{"formula": "HgSc4As4Se", "sg": "R3m", "case": "+1.5% uniaxial strain along [11-20]", "xc": "HSE06", "cell parameter along the c axis [Å]": 52.29, "crystal density [g/cm^3]": 4.402, "average distance from each atom to its closest neighbor [Å]": 2.612, "minimum first-shell distance around Se [Å]": 2.571, "longest Se bond length in the first coordination shell [Å]": 2.755, "average transverse strain [%]": -0.642}
{"formula": "DyIrSi3", "sg": "I4mm", "case": "+1% uniaxial strain along [100]", "xc": "PBEsol", "cell parameter along the c axis [Å]": 9.766, "crystal density [g/cm^3]": 8.651, "average distance from each atom to its closest neighbor [Å]": 2.477, "minimum first-shell distance around Ir [Å]": 2.318, "longest Ir bond length in the first coordination shell [Å]": 2.357, "average transverse strain [%]": -0.257}
{"formula": "Sc₂SbAsO₆", "sg": "No. 160", "case": "-1.6% (101̄0) biaxial strain", "xc": "HSE06", "cell parameter along the c axis [Å]": 14.93, "crystal density [g/cm^3]": 4.404, "average distance from each atom to its closest neighbor [Å]": 1.921, "minimum first-shell distance around Sb [Å]": 1.987, "longest Sb bond length in the first coordination shell [Å]": 1.987, "out-of-plane strain normal to (101̄0) [%]": 1.324}
{"formula": "BaGa₃Si", "sg": "No. 107", "xc": "r²SCAN", "remark": "doubtful: two programs disagree under PBEsol", "cell parameter along the c axis [Å]": 10.15, "average distance from each atom to its closest neighbor [Å]": 2.751}